First-principles data

RhNi₇As₇Se₈S (space group P1) was studied in OFR2, where its calculated VBM–CBM gap equals 0.00 eV.
Within DFT (r2SCAN), WAcN₃ (space group R3c) is found to have a volumetric mass density of 11.08 g/cm^3, an E_hull (compound itself excluded from the hull) of -80 meV atom⁻¹ and a cohesive energy per atom of 6.37 eV per atom.
Within r2SCAN+rVV10, the (111) surface of CaRuO4 (space group Pbcn) is found to have a surface energy of 0.61 J/m².
Within DFT (r2SCAN), chalcopyrite-type SnZnP₂ is found to have an electronic contribution to the dielectric constant from r2SCAN of 10.53. As measured, it has an electronic permittivity of 8.08 (chalcopyrite, 300 K).
Neutral Vac(Se) in AlYbSrLiSbSe₂ (space group R3̄m) (Se-rich) was studied in DFT (r2SCAN), where its defect formation enthalpy ΔHf equals 5.20 eV.
Within DFT (r2SCAN), MgHfB3 (space group R-3m) is found to have a G of 104 GPa and a tensile modulus of 255 GPa.
ZrTi4N5 (space group I4/m) was studied in DFT (PBEsol), where its compression modulus equals 288 GPa.
Zr₂₁Sc₁₅B₄C₃₆ (space group Cm) was studied in DFT (r2SCAN), where its volumetric mass density equals 5.24 g/cm^3, its E_hull (compound itself excluded from the hull) equals 48 meV atom⁻¹, its cohesive energy per atom equals 7.10 eV per atom and its DOS at the Fermi level equals 0.23 per eV per atom.
NdTe₃ (space group P2₁/m) was studied in r2SCAN+D4 (remark: 4f levels left out), where its calculated VBM–CBM gap equals 0.00 eV.
Within hybrid DFT (HSE06), Hf₁₅PdZn₁₆O₄₈ (space group R3) is found to have a volume of 11.5 Å³ per atom.
Within DFT (r2SCAN), RhNi₂Ti (space group P4/mmm) is found to have a G of 113 GPa and a tensile modulus of 290 GPa.
V₇La₂₃BaBO₄₈ (space group Pm) was studied in hybrid DFT (HSE06), where its calculated VBM–CBM gap equals 2.34 eV.
Ni₃Hf (space group I4/mmm) was studied in DFT (r2SCAN), where its G equals 91 GPa and its tensile modulus equals 236 GPa.
Within DFT (r2SCAN), a (111)-oriented surface of BiCuNi (space group Fm3̄m) (remark: on the first side of (111), nearest to Ni) is found to have a r2SCAN activation energy for H₂ dissociation from the gas phase of 0.06 eV.
The (010) surface of Zn2InSbTe2 (space group Imm2) was studied in r2SCAN+rVV10, where its IP equals 4.97 eV.
Within r2SCAN+rVV10, SnAl₁₆In₁₄TcSb₃₂ (space group P4̄2m) is found to have a volume of 31.7 Å³ per atom.
Within DFT (PBEsol), Hf2HgBBi2 (space group C2/m) is found to have an E_form of -0.35 eV per atom.
Ba3Zr2O7 (space group I4/mmm) was studied in hybrid DFT (HSE06), where its calculated smallest valence-to-conduction band separation at the same k-point equals 4.86 eV.
CaSrO₂ (space group P4/mmm) was studied in DFT (r2SCAN), where its magnetization M equals 0.00 μB/atom.
The (100) surface of LaCuI4 (space group P4/nbm) was studied in r2SCAN+D4, where its surface energy equals 0.18 J/m².
Within r2SCAN+U, AlBeLa₃O₇ (space group P6₃) is found to have a G of 63 GPa and a tensile modulus of 164 GPa.
Within HSE06+D3, HfP2S6 (space group R3) is found to have a calculated VBM–CBM gap of 2.79 eV.
SnSi₉ (space group I4̄m2) was studied in r2SCAN+rVV10, where its G equals 61 GPa and its tensile modulus equals 149 GPa.
Within r2SCAN+rVV10, ReCuAgCl₆ (space group P2₁) is found to have a site magnetic moment (max.) of 1.69 Bohr magnetons, a net magnetization of 0.00 T and an energy of the lowest non-ferromagnetic order relative to the ferromagnetic state of -21 meV per magnetic atom.
Ti2Mo3N6 (space group P63/mcm) was studied in DFT (r2SCAN), where its volume equals 10.2 Å³ per atom.
Within DFT (r2SCAN), a (001)-oriented surface of Ga₂Nd₂SrO₇ (space group P2₁/c) is found to have a surface energy of 0.84 J/m².
Zn₂LiBS₄ (space group Pmc2₁) was studied in DFT (r2SCAN), where its volume equals 17.3 Å³ per atom.
Within r2SCAN+rVV10, a (331)-oriented surface of BeZn₃S₄ (space group P4̄3m) is found to have a surface energy of 0.92 J/m².
Within DFT (r2SCAN), Y₂La₄O₉ (space group C2/m) is found to have a volume of 15.5 Å³ per atom.
The (110) surface of ZrTa2N (space group P4/nmm) was studied in DFT (r2SCAN), where its work function equals 3.99 eV.
BiZn₂Ba₇ (space group P1) was studied in DFT (r2SCAN), where its E_form equals -0.35 eV per atom.
PaPo₂ (space group P3̄m1) was studied in r2SCAN+D4, where its magnetization M equals 0.00 μB/atom.